Computed values

At the PBEsol on r2SCAN geometries level, an Au atom occupying an Cu site in amorphous Cu50Ta50 (mean value over the sites sampled) (remark: the same calculation in r2SCAN missed its lab check; a learned potential made the glass; only 2 sites gave a value; sites were chosen for an easy hop of the host's atom) shows a ΔE_a vs Cu self-diffusion, vacancy hop (barrier difference − binding) of -0.27 eV.
According to ωB97M-V//r2SCAN+rVV10, acetylacetone (enol) adsorbed on fluorinated anatase TiO2(101), with 5.2 terminal F and 5.2 bridging F per nm² (coverage 0.86 per nm², intact) (remark: not checked against measurements; a bond of the surface opens) has an electronic adsorption energy ΔE_ads, exothermic negative of -0.76 eV.
According to r2SCAN + defect scattering theory, a H(i) center in elemental silver (#225) has a specific residual resistivity (dilute limit) of 2.21 μΩ cm per at.%.
At the r2SCAN+rVV10 level, the reaction [C4H9S]* + SiH3(NiPr2) → NiPr2* + [C4H9S]SiH3 (SiH3(NiPr2) = (diisopropylamino)silane) at a full inhibitor layer of butanethiol (bound by BuSH → C4H9S* + ½ H2; 5.7 per nm²) on pristine Ru(0001) (1.57 nm² periodic slab model) (remark: not checked against measurements; from a constrained structure, not a true saddle) shows an E_TS − E(separated reactants) of 5.95 eV and a surface reaction barrier starting from the adsorbed state of 6.36 eV.
At the transition-state theory on HSE06-D3(BJ)//r2SCAN+rVV10 (no better than guessing on published processes) level, the initial uptake of Si2Cl6 with no inhibitor on H-Si(100) (2×1, singly terminated dimer atoms) relative to a-SiO2 at a surface OH coverage of 4.1 nm⁻² (precursor partial pressure 10 Pa) (remark: r2SCAN+rVV10 missed its lab check on sticking probabilities; first steps on ideal surfaces, not a film's selectivity; one patch of a glass that a learned potential made; the limits are for a further step that takes 1 s or no time; the slab has a lower form; this approach missed its lab check on selectivity; uptake on SiO2 may be too low) shows a lower-bound log10 uptake selectivity (rate on H-terminated Si over rate on SiO2) at 250 °C of -10.4, a lower-bound log10 uptake selectivity (rate on H-terminated Si over rate on SiO2) at 400 °C of -7.8, a lower-bound log10 uptake selectivity (rate on H-terminated Si over rate on SiO2) at 550 °C of -6.2, a log10 uptake rate ratio (H-terminated Si/SiO2, 250 °C, upper bound) of -7.3, a log10 uptake rate ratio (H-terminated Si/SiO2, 400 °C, upper bound) of -5.4 and a log10 uptake rate ratio (H-terminated Si/SiO2, 550 °C, upper bound) of -4.2.
At the rev-vdW-DF2 level, the tungsten (110) surface with adsorbed CHC (periodic surface cell of 1.14 square nanometres) (remark: a forced packing, past saturation) shows a mean energy of formation per adsorbate from CH4(g) and H2(g) at 7.9 per nm² of 1.73 eV.
At the HSE06 on r2SCAN+rVV10 geometries level, the tetragonal (P42/nmc) phase of Hf0.5Zr0.5O2 doped with Ni on 9.38% of cation sites, with 4.69% of the O sites vacant for charge compensation (cell and ions relaxed to zero stress, single Zr15Hf14Ni3O61 SQS cell) (remark: the same calculation in r2SCAN+rVV10 missed its lab check; the tetragonal cell is distorted, and is tetragonal only on average) shows a ΔE vs. Pca2_1 of -10.4 meV per formula unit.
According to B3LYP-D4/C-PCM, HF2⁻ attack on cluster-modeled low-k organosilicate (Si(CH3)(OH)2-OH) in water with Si-O bond rupture (extra explicit waters: 3, etchant: 1 M, mechanism: associative) (remark: this method missed its lab check) has a free energy difference at 25 °C between the two points that fix the ωB97M-V barrier (upper minus lower) of 71.2 kJ/mol.